Calculated properties

formula, symmetry, system, theory, remark, result
Mo(110) (clean surface), -, "MoCl5 adsorbed on a full inhibitor layer of methanethiol (bound by MeSH → CH3S* + ½ H2; 7.8 per nm²), 1.54 nm² cell", r²SCAN+rVV10, "the adsorbed precursor is ionized, so this holds only at about one per cell", "shortest molybdenum–hydrogen distance, from the molecule to an inhibitor 2.66 Å; elevation of the precursor's Mo above the highest non-hydrogen atom of the undisturbed layer 3.1 Å; Bader charge of the adsorbate -0.97 e"
Al(CH3)3Br adsorbed on the Al/Sc termination of Al3Sc(111), -, -, r²SCAN+rVV10//rev-vdW-DF2, the same calculation in rev-vdW-DF2 missed its lab check; an adsorbate has partly split, "ΔE_f [Al(s), HBr(g), CH4(g), H2(g) reference] -0.46 eV"
gas-phase electron-impact dissociative ionization e + IrO2Br → IrOBr⁺ + O + 2e, -, -, r²SCAN-D4//ωB97X-D3(BJ), not checked against measurements, thermodynamic threshold energy at 0 K 14.97 eV
adsorbate-free anatase TiO2(101), -, "etch step PF3(g) → F (on 1 Ti) + PF2 (on 1 O and 1 Ti) (PF3 breaking its P-F bond), 1.16 nm² cell", r²SCAN+rVV10, not checked against measurements, ΔE_ads prior to reaction (< 0 when bound) -0.51 eV; product energy minus the sum of the isolated reactant energies -1.25 eV
"H-covered Cu(100) at a coverage of 7.9 H atoms/nm², starting from the clean surface", -, "reaction 1/2 H2(g) → H(surface), 1.01 nm² cell", rev-vdW-DF2//r²SCAN+rVV10, "r2SCAN+rVV10 missed its lab check; a rebuilt layer, which a real surface needn't reach", average ΔE of reaction over the coverage range from zero to the present coverage -0.14 eV; interval-averaged reaction energy (coverage from 3.9/nm² to the current coverage) -0.17 eV
"4H-SiC(0001), with one OH on each top Si atom", -, "MoOCl4 adsorbed, 0.98 nm² cell", transition-state theory on optB88-vdW//r²SCAN+rVV10, not checked against measurements; an electron probably moves on adsorption; on the hexagonally stacked one of this polytype's two terraces, Arrhenius E_a for molecular desorption at 250 °C 0.58 eV; common logarithm of k_des in s⁻¹ for the molecularly adsorbed species leaving intact at 150 °C 9.8; common logarithm of k_des in s⁻¹ for the molecularly adsorbed species leaving intact at 250 °C 11.1; common logarithm of k_des in s⁻¹ for the molecularly adsorbed species leaving intact at 350 °C 12.0; common logarithm of k_des in s⁻¹ for the molecularly adsorbed species leaving intact at 450 °C 12.6
tetragonal Sn3PdBa, "I4mm, no. 107", r2SCAN structure, HSE06, -, "ρλ along the a axis at constant λ 17.5 ×10⁻¹⁶ Ω m²; ρ₀λ product along c (constant mean free path approximation) 26.2 ×10⁻¹⁶ Ω m²; resistivity times electron mean free path (same λ for all states, from the directional mean of the conductivity) 19.7 ×10⁻¹⁶ Ω m²"
reaction Cu(hfac)2* → Cu(hfac)* + hfac* on Al-terminated θ-CuAl2(001) precovered with 2.7 C2H5 per nm², -, "1.83 nm² cell, hfac: hexafluoroacetylacetonate", optB88-vdW//rev-vdW-DF2, the same calculation in rev-vdW-DF2 missed its lab check on clean surfaces' barriers; the surface itself rearranges; DFT didn't follow the whole path; it binds differently on the clean surface, "ΔE_a,app (covered − clean), with gas-phase reference states 0.23 eV"
bare RuAl(110), -, "surface Al atom (bonded to 6 Ru and 3 Al, and to 2 Si of the adsorbate; level with the adsorbate-free surface's top heavy atom) beside reacted trisilylamine (split into H4NSi3 (on Al and Ru) and 5 × H (on Ru)), coverage 1.00 per nm²", r²SCAN+rVV10, other products may be lower, shortest Al-Ru bond distance 2.47 Å; maximum bond distance r_max(Al–Ru) 2.66 Å; shortest Al–Al bond length 2.83 Å; longest Al–Al bond length 2.93 Å; shortest Al(surface)–Si(adsorbate) bond length 2.55 Å; d_max(Al–Si) to the adsorbate 2.68 Å
the gas-phase dissociative ionization e⁻ + SnCl3(SMe) → SnCl3⁺ + SMe + 2 e⁻, -, -, r²SCAN-D4//ωB97X-D3(BJ), not checked against measurements, thermodynamic threshold energy at 0 K 11.35 eV
"clean strained Si(001)-(2×1), ε_∥ = −1.5%", -, "reaction SiHCl3(g) → SiHCl2* + Cl* (dissociative adsorption; the two halves go to the two atoms of one dimer) at whichever two nearby dimer atoms give the lowest path (bare Si and bare Si), 2.29 nm² cell", r²SCAN+rVV10, not checked against measurements, "adsorption energy of the reactant before it reacts (negative values mean binding) -0.41 eV; reaction energy with the separated reactants as the zero of energy, to the product -2.42 eV"
gaseous SiH2Br⁻, -, "singlet, anion of: bromosilyl radical", ωB97X-D3(BJ), -, ZPE correction 0.410 eV
unsupported 6-cation-layer (100) slab cleaved from ferroelectric o-ZrO2 (Pca21), -, "polar axis c, at -3% biaxial strain, bare", r²SCAN+rVV10, the same calculation in HSE06 missed its lab check; the k-mesh can miss a band edge, ionisation energy from the bulk band edge (mean of both faces) 7.93 eV
amorphous oxide with a metal composition of In:Ga:Zn = 3:1:2, -, "In atom (bonded to 5 O; 2.85 Å from the defect) at interstitial H (charge +1; as a hydroxyl; nearest metals Zn at 2.3 Å, Zn at 2.4 Å, In at 2.6 Å, In at 2.6 Å and In at 2.8 Å)", HSE06 on r²SCAN geometries, "such values missed their lab check, which had only other elements; a learned potential made the glass", ¹¹⁵In NQCC (C_Q) 219 MHz
amorphous InGaZnO4 of low density (5.24 g/cm³), -, "Ga atom (bonded to 4 O; 3.77 Å from the defect) at an O vacancy holding one H (charge -1; as H on metal; the missing O was bonded to 2 Ga and 2 Zn; nearest metals Ga at 1.8 Å, Zn at 2.5 Å, Ga at 2.9 Å, In at 3.3 Å and Zn at 3.5 Å)", r²SCAN, "not checked against measurements; a learned potential made the glass; it may ionize in a larger cell; metals trap two of the electrons, and in HSE06 such forms are almost never as stable as charge +1; includes a lasting rearrangement of the glass; without the cell's charged background, about 0.2 eV higher per unit of positive charge; with the core hole its sign may differ", initial-state gallium 1s core-electron binding energy minus its mean value in the film without defects -0.55 eV; defect-induced initial-state shift in the Ga 1s binding energy of the same atom -0.22 eV
OH-terminated amorphous SiO2 (4.1 OH nm⁻²), -, "reaction Mo(CO)6 → Mo(CO)5* + CO at a full inhibitor layer of butylphosphonic acid (bound by BuPO3H2 + OH* → PC4H10O3* + H2O; 3.4 per nm²), 1.45 nm² cell, gas at 10 Pa", transition-state theory on rev-vdW-DF2//r²SCAN+rVV10, "not checked against measurements; from a constrained structure, not a true saddle; one patch of a glass that a learned potential made; the slab has a lower form; with estimated vibrations", "log10 of the net rate per site in s⁻¹ at 150 °C, ignoring competing reactions -24.9; log10 of the net rate per site in s⁻¹ at 250 °C, ignoring competing reactions -20.3; log10 of the net rate per site in s⁻¹ at 350 °C, ignoring competing reactions -17.1"
"W(110), with half a layer of O in threefold hollows (2×1)", -, "etch step *W + *OH + HF(g) → *W-F + H2O(g) (HF turning OH into H2O; once the site has reacted with 1 HF), 1.13 nm² cell", transition-state theory on r²SCAN+rVV10, not checked against measurements; the products lie above the transition state, "log10 r (r in s⁻¹ per free site) from the gas phase at 1 Torr, 600 °C 4.4; base-10 logarithm of the forward rate constant in s⁻¹ at 25 °C, with the adsorbed state as the initial state 7.4; base-10 logarithm of the forward rate constant in s⁻¹ at 250 °C, with the adsorbed state as the initial state 9.8; base-10 logarithm of the forward rate constant in s⁻¹ at 600 °C, with the adsorbed state as the initial state 11.2"
Σ9 (111)/(-1-15)[1-10] asymmetric tilt grain boundary in rock-salt TiN, -, -, r²SCAN, not checked against measurements; a lower structure may exist, grain boundary energy 2.459 J/m²; ΔV/A 0.52 Å
interstitial N at the metastable form of the coincidence interface of Al-terminated θ-CuAl2(001) with Ta-terminated WC-type TaN(0001), -, "one solute atom per 1.08 nm², matched at 3:15 surface cells, rotated by 15°, TaN strained by 0.1% and -3.7%", PBEsol, "the same calculation in r2SCAN missed its lab check; an idealized interface, with no sites tried inside the TaN; the clean interface may be only metastable; the conductor would break within itself first; the fracture surfaces are metastable", "Rice-Wang ΔW_sep per solute, solute retained on the cleaved CuAl2 surface (< 0 embrittling) 0.23 eV"
amorphous In-Ga oxide (In:Ga = 1:1), -, "Ga atom (neighbours O at 1.80, 1.83, 1.87 and 1.91 Å; nearest metal Ga at 3.07 Å), defect-free, quenched sample 1", LAK ΔSCF on r²SCAN geometries, not checked against measurements; a learned potential made the glass, XPS chemical shift ΔE_b of the Ga 2p level relative to its mean in the defect-free film 0.29 eV
the reaction 31 Ni(tmeda)Cl2(g) + 12 SiCl4(g) + 55 H2(g) → Ni31Si12(s) + 31 tmeda(g) + 110 HCl(g), -, tmeda: tetramethylethylenediamine, RPBE//rev-vdW-DF2, "this method missed its lab check, putting depositions too far uphill", "ΔE_rxn (electronic) 23.00 eV; ΔG_rxn (200 °C, each gas at 1 bar) -17.63 eV; ΔG_rxn (300 °C, each gas at 1 bar) -25.47 eV; ΔG_rxn (400 °C, each gas at 1 bar) -33.24 eV"
bare Ru(0001) slab, -, "surface Ru atom (bonded to 9 Ru, and to S of the adsorbate; level with the adsorbate-free surface's top heavy atom; one of 2 alike) beside intact adsorbed BuSH, coverage 0.99 per nm²", r²SCAN ΔSCF on r²SCAN+rVV10 geometries, "its lab check passed, but had no case like this; at best metastable, as a reacted form is lower", "Fermi-referenced Ru 3d5/2 XPS binding energy calibrated to a single measured peak 279.75 eV; Ru 3d5/2 chemical shift referenced to the substrate's own Ru 3d5/2 line -0.24 eV; initial-state term of ΔE_B(Ru 3d5/2) relative to the substrate line -0.24 eV; Ru 3d5/2 XPS shift due to final-state effects, measured from the substrate's own peak 0.00 eV"
"Si0.5Ge0.5(100)-(2×1), with one H on each dimer atom, after adsorbing 4.9 HCl per nm²", -, 1.23 nm² cell, r²SCAN+rVV10, "a rebuilt layer, which a real surface needn't reach; from a provisional projection; one random arrangement of the alloy", "mean ICOHP before surface modification of the Si–Ge and Si–Si backbonds that stay unbroken (surface Si that binds 1 of the added H atoms) -5.40 eV; ICOHP averaged over the intact back bonds from surface Si carrying 1 added H to its Ge and Si neighbors, after modification -5.56 eV"
gaseous BH(NHMe)2, -, name: bis(methylamino)borane, CCSD(T)//ωB97X-D3(BJ), not checked against measurements, adiabatic IP 8.31 eV